DFT results

Within PBEsol, LaY5Sc2O12 in P1 is found to have a mean electronic relative permittivity of 4.256 and a long-wavelength refractive index (mean over directions) of 2.063.
monoclinic HfWMo2Te8 in C2, No. 5 was studied in r2SCAN+rVV10, where its density equals 8.148 g/cm³, its mean distance to the nearest neighbour equals 2.742 Å, its lattice constant a equals 7.253 Å, its lattice constant b equals 12.48 Å, its lattice constant c equals 7.326 Å and its β of the conventional cell equals 104.5 °.
Within HSE06, rhombohedral InGaAl2O6 in R-3, No. 148 (+0.5% uniaxial strain parallel to [0001]) is found to have a computed band gap of 4.95 eV.
trigonal CsPbO6I in P312, No. 149 was studied in WC, where its computed smallest direct gap equals 1.779 eV.